Formula; Space group; Case; Functional; Remark; Density of states within about 0.4 eV of the Fermi level [states/eV per atom]; Spin polarisation near the Fermi level [%]; Net spin moment of the cell [μB]; Largest spin moment on one atom [μB]
trigonal SrFeCr2O8 (strontium iron chromium oxide); P-3m1; neutral Sr interstitial, 36-atom host supercell; r²SCAN; doubtful; 0.284; -99.61; 10; 3.736